1. gaseous Sn(vinyl)4, name: tetravinyltin: G0W0@ωB97X-D3(BJ)//ωB97X-D3(BJ) vertical ionization energy from occupied level 1 (counted from the HOMO, degenerate levels as one) 9.8 eV
2. gaseous TeH(NiPr2), name: (diisopropylamido)hydridotellurium: G0W0@ωB97X-D3(BJ)//ωB97X-D3(BJ) vertical ionization energy from occupied level 1 (counted from the HOMO, degenerate levels as one) 8.0 eV
3. gaseous SiCl2Br2, name: dibromodichlorosilane: G0W0@ωB97X-D3(BJ)//ωB97X-D3(BJ) vertical ionization energy from occupied level 1 (counted from the HOMO, degenerate levels as one) 11.2 eV, vertical ionization energy from occupied level 2 (counted from the HOMO, degenerate levels as one) 11.5 eV, vertical ionization energy from occupied level 3 (counted from the HOMO, degenerate levels as one) 12.0 eV, vertical ionization energy from occupied level 4 (counted from the HOMO, degenerate levels as one) 12.4 eV, vertical ionization energy from occupied level 5 (counted from the HOMO, degenerate levels as one) 13.0 eV, vertical ionization energy from occupied level 6 (counted from the HOMO, degenerate levels as one) 14.6 eV
4. gaseous AlCl2(SMe), name: dichloro(methanethiolato)aluminium: G0W0@ωB97X-D3(BJ)//ωB97X-D3(BJ) vertical ionization energy from occupied level 1 (counted from the HOMO, degenerate levels as one) 9.9 eV
5. gaseous RuCl3, name: ruthenium trichloride: G0W0@ωB97X-D3(BJ)//ωB97X-D3(BJ) (remark: not checked against measurements) vertical ionization energy from occupied level 1 (counted from the HOMO, degenerate levels as one) 9.8 eV, vertical ionization energy from occupied level 2 (counted from the HOMO, degenerate levels as one) 10.3 eV, vertical ionization energy from occupied level 3 (counted from the HOMO, degenerate levels as one) 10.8 eV, vertical ionization energy from occupied level 4 (counted from the HOMO, degenerate levels as one) 10.9 eV, vertical ionization energy from occupied level 5 (counted from the HOMO, degenerate levels as one) 11.2 eV, vertical ionization energy from occupied level 6 (counted from the HOMO, degenerate levels as one) 11.5 eV
6. gaseous GeMe2Cl, name: chlorodimethylgermanium: G0W0@ωB97X-D3(BJ)//ωB97X-D3(BJ) (remark: not checked against measurements) vertical ionization energy from occupied level 1 (counted from the HOMO, degenerate levels as one) 8.3 eV, vertical ionization energy from occupied level 2 (counted from the HOMO, degenerate levels as one) 10.6 eV, vertical ionization energy from occupied level 3 (counted from the HOMO, degenerate levels as one) 10.8 eV, vertical ionization energy from occupied level 4 (counted from the HOMO, degenerate levels as one) 11.4 eV, vertical ionization energy from occupied level 5 (counted from the HOMO, degenerate levels as one) 11.7 eV, vertical ionization energy from occupied level 6 (counted from the HOMO, degenerate levels as one) 12.0 eV
7. gaseous PtBr, name: platinum monobromide: G0W0@ωB97X-D3(BJ)//ωB97X-D3(BJ) (remark: not checked against measurements) vertical ionization energy from occupied level 1 (counted from the HOMO, degenerate levels as one) 9.3 eV, vertical ionization energy from occupied level 2 (counted from the HOMO, degenerate levels as one) 9.6 eV, vertical ionization energy from occupied level 3 (counted from the HOMO, degenerate levels as one) 10.0 eV, vertical ionization energy from occupied level 4 (counted from the HOMO, degenerate levels as one) 10.4 eV, vertical ionization energy from occupied level 5 (counted from the HOMO, degenerate levels as one) 11.6 eV, vertical ionization energy from occupied level 6 (counted from the HOMO, degenerate levels as one) 12.3 eV
8. gaseous LuF2, name: lutetium difluoride: G0W0@ωB97X-D3(BJ)//ωB97X-D3(BJ) (remark: not checked against measurements) vertical ionization energy from occupied level 1 (counted from the HOMO, degenerate levels as one) 7.2 eV, vertical ionization energy from occupied level 2 (counted from the HOMO, degenerate levels as one) 13.7 eV, vertical ionization energy from occupied level 3 (counted from the HOMO, degenerate levels as one) 14.1 eV, vertical ionization energy from occupied level 4 (counted from the HOMO, degenerate levels as one) 14.4 eV, vertical ionization energy from occupied level 5 (counted from the HOMO, degenerate levels as one) 14.8 eV, vertical ionization energy from occupied level 6 (counted from the HOMO, degenerate levels as one) 17.1 eV
9. gaseous ZrCl(NH2), name: amidochlorozirconium: G0W0@ωB97X-D3(BJ)//ωB97X-D3(BJ) (remark: not checked against measurements; a ground state's spin is unsure) vertical ionization energy from occupied level 1 (counted from the HOMO, degenerate levels as one) 6.8 eV, vertical ionization energy from occupied level 2 (counted from the HOMO, degenerate levels as one) 7.1 eV, vertical ionization energy from occupied level 3 (counted from the HOMO, degenerate levels as one) 10.1 eV, vertical ionization energy from occupied level 4 (counted from the HOMO, degenerate levels as one) 11.4 eV, vertical ionization energy from occupied level 5 (counted from the HOMO, degenerate levels as one) 12.0 eV, vertical ionization energy from occupied level 6 (counted from the HOMO, degenerate levels as one) 13.4 eV
10. gaseous TeO2Cl2, name: dichlorodioxotellurium: G0W0@ωB97X-D3(BJ)//ωB97X-D3(BJ) vertical ionization energy from occupied level 1 (counted from the HOMO, degenerate levels as one) 12.0 eV
11. gaseous FeH, name: iron monohydride: G0W0@ωB97X-D3(BJ)//ωB97X-D3(BJ) (remark: not checked against measurements) vertical ionization energy from occupied level 1 (counted from the HOMO, degenerate levels as one) 6.8 eV, vertical ionization energy from occupied level 2 (counted from the HOMO, degenerate levels as one) 7.7 eV, vertical ionization energy from occupied level 3 (counted from the HOMO, degenerate levels as one) 8.9 eV, vertical ionization energy from occupied level 4 (counted from the HOMO, degenerate levels as one) 9.9 eV, vertical ionization energy from occupied level 5 (counted from the HOMO, degenerate levels as one) 10.6 eV, vertical ionization energy from occupied level 6 (counted from the HOMO, degenerate levels as one) 10.8 eV
12. gaseous GaMe2(NHtBu), name: (tert-butylamido)dimethylgallium: G0W0@ωB97X-D3(BJ)//ωB97X-D3(BJ) vertical ionization energy from occupied level 1 (counted from the HOMO, degenerate levels as one) 8.5 eV